Calculated properties

AgAl (11-20) (P-6m2) (4.5 Å film) was studied in DFT (PBEsol) (remark: doubtful: it includes the strain energy of another functional's geometry), where its surface energy equals 1.18 J/m2.
The (100) surface of Mo2SiGe (P21) (14.8 Å film) was studied in DFT (r2SCAN), where its surface energy equals 1.93 J/m2.
Within BLYP, the (100) surface of NiB (Cmcm) (4.3 Å film) (remark: doubtful: it includes the strain energy of another functional's geometry) is found to have a surface energy of 1.85 J/m2.
Within DFT (PBEsol), Ta2CuAl (110) (Pmmm) (9.2 Å film) is found to have a surface energy of 2.29 J/m2.
The (111) surface of vacancy-ordered double perovskite Rb2TeCl6 (Fm-3m) (6.1 Å film) was studied in DFT (LDA) (remark: doubtful: it includes the strain energy of another functional's geometry), where its surface energy equals 0.11 J/m2.
InZrCN (110) (P4/mmm) (4.6 Å film) was studied in DFT (PBE), where its surface energy equals 0.69 J/m2.
Within CHGNet 0.3.0 (machine-learned potential), the (001) surface of rutile HfO2 (P42/mnm) (4.8 Å film) is found to have a surface energy of 1.91 J/m2.
The (100) surface of tetragonal YOF (P4/nmm) (3.8 Å film) was studied in DFT (PBEsol), where its surface energy equals 0.89 J/m2.